crystal  space group  method  remark  result
monoclinic Gd₃Y₁₃O₂₄  C2, monoclinic  DFT-HSE06  -  calculated minimum direct band gap 5.54 eV
monoclinic Th₂TaVN₆  P2₁/c, monoclinic  DFT-r2SCAN  -  calculated minimum direct band gap 0.05 eV; calculated electronic band gap E_g with SOC included 0.00 eV
orthorhombic C₁₀H₁₆B₂Cl₆P₂  Cmc2₁, orthorhombic  DFT-HSE06  -  calculated minimum direct band gap 5.16 eV; calculated electronic band gap E_g with SOC included 5.16 eV
orthorhombic Ra₃PbS₄  Pmmm, orthorhombic  DFT-HSE06  -  calculated minimum direct band gap 2.73 eV; calculated electronic band gap E_g with SOC included 2.21 eV; calculated lowest direct bandgap including spin-orbit interaction 2.25 eV
monoclinic ZnMnGe₂O₆  C2/c, monoclinic  r²SCAN+U  -  calculated minimum direct band gap 1.70 eV
tetragonal K₄HfSe₄  P4₂/nmc, tetragonal  DFT-HSE06  -  calculated minimum direct band gap 3.69 eV; calculated electronic band gap E_g with SOC included 3.66 eV; calculated lowest direct bandgap including spin-orbit interaction 3.66 eV
orthorhombic AlHS  Pnnm, orthorhombic  DFT-HSE06  -  calculated minimum direct band gap 4.40 eV; calculated electronic band gap E_g with SOC included 4.40 eV
monoclinic KCdCl₂F  P2₁/m, monoclinic  r²SCAN+rVV10  -  calculated minimum direct band gap 4.42 eV
rhombohedral Tl₂MnGeCl₆  R3̄, rhombohedral  DFT-HSE06  -  calculated minimum direct band gap 3.69 eV; calculated electronic band gap E_g with SOC included 3.53 eV
trigonal BaEuAg₂As₂  P3̄m1, trigonal  DFT-HSE06  -  calculated minimum direct band gap 0.32 eV
monoclinic Fr₃RhCl₆  C2/m, monoclinic  DFT-HSE06  -  calculated minimum direct band gap 3.58 eV; calculated electronic band gap E_g with SOC included 3.51 eV; calculated lowest direct bandgap including spin-orbit interaction 3.51 eV
monoclinic NpS₂Br₂  C2/m, monoclinic  DFT-HSE06  -  calculated minimum direct band gap 2.08 eV
monoclinic Tl₂UCl₆  C2/m, monoclinic  r²SCAN+U  -  calculated minimum direct band gap 1.89 eV; calculated electronic band gap E_g with SOC included 1.53 eV
RaSrMnWO6  F-43m  DFT-HSE06  -  calculated minimum direct band gap 3.23 eV; calculated electronic band gap E_g with SOC included 3.20 eV
monoclinic NaInPu₂Cl₈  P2/m, monoclinic  r²SCAN+U  -  calculated minimum direct band gap 1.60 eV; calculated electronic band gap E_g with SOC included 1.76 eV
hexagonal K₃LaTe₂O₉  P6₃/mmc, hexagonal  DFT-HSE06  -  calculated minimum direct band gap 4.75 eV; calculated electronic band gap E_g with SOC included 4.76 eV; calculated lowest direct bandgap including spin-orbit interaction 4.76 eV
tetragonal Cu₂ZrSb₂O₄Se₂  I4/mmm, tetragonal  DFT-HSE06  -  calculated minimum direct band gap 1.13 eV; calculated electronic band gap E_g with SOC included 0.41 eV; calculated lowest direct bandgap including spin-orbit interaction 1.00 eV
trigonal MgHg₄S₅  P3m1, trigonal  DFT-HSE06  -  calculated minimum direct band gap 0.74 eV; calculated electronic band gap E_g with SOC included 0.72 eV; calculated lowest direct bandgap including spin-orbit interaction 0.72 eV
orthorhombic Sr₂AuF₆  Cmce, orthorhombic  DFT-HSE06  -  calculated minimum direct band gap 3.12 eV; calculated electronic band gap E_g with SOC included 2.94 eV
Y3Ga3Al2O12  Ia-3d  DFT-HSE06  -  calculated minimum direct band gap 5.74 eV; calculated electronic band gap E_g with SOC included 5.73 eV
C11H15ClN2O2  P21/m  DFT-HSE06  -  calculated minimum direct band gap 2.56 eV; calculated electronic band gap E_g with SOC included 2.54 eV
trigonal CsPmGeBr₆  P312, trigonal  DFT-HSE06  4f levels left out  calculated minimum direct band gap 4.28 eV
monoclinic K₃Cr(PO₄)₂  C2/m, monoclinic  DFT-HSE06  -  calculated minimum direct band gap 5.02 eV
monoclinic lithium neodymium tetraphosphate  C2/c, monoclinic  DFT-r2SCAN  4f levels left out  calculated minimum direct band gap 6.94 eV
monoclinic TmMoO₄Cl  C2/m, monoclinic  DFT-HSE06  4f levels left out  calculated minimum direct band gap 4.10 eV
triclinic C₁₆H₁₆ClNO₂  P1̄, triclinic  DFT-HSE06  -  calculated minimum direct band gap 3.63 eV; calculated electronic band gap E_g with SOC included 3.63 eV
monoclinic Ba₄Bi₂As  C2/m, monoclinic  r²SCAN+rVV10  -  calculated minimum direct band gap 0.28 eV
C12H8CuMo3N4O11  P-1  r²SCAN+rVV10  -  calculated minimum direct band gap 1.60 eV
triclinic PuS₂O₉  P1̄, triclinic  r²SCAN+U  -  calculated minimum direct band gap 2.07 eV; calculated electronic band gap E_g with SOC included 2.05 eV
hexagonal CsK₄CuAs₂  P6₃/mmc, hexagonal  DFT-HSE06  -  calculated minimum direct band gap 1.13 eV; calculated electronic band gap E_g with SOC included 1.08 eV
monoclinic AgCrTiS₄  Cm, monoclinic  DFT-HSE06  -  calculated minimum direct band gap 1.03 eV
trigonal RbFe(SeO₄)₂  P321, trigonal  DFT-HSE06  -  calculated minimum direct band gap 3.68 eV